compound & case & theory & remark & energy of the heaped or upright form less the flat-lying form [eV] \\
\hline
cluster of 4 Al atoms on TiN(111) where the next N layer is replaced in full by NH & before reaction with the surface & RPBE & the same calculation in r2SCAN+rVV10 missed its lab check; an idealized termination & -0.89 \\